When La2CuZnAl6 (P4mm) is calculated with PBEsol (remark: doubtful), the density of states within about 0.2 eV of the Fermi level is 0.251 states/eV per atom. We ran rVV10 on trigonal HfZrTiO6 (P3m1) and found that its formation energy is -3.21 eV per atom.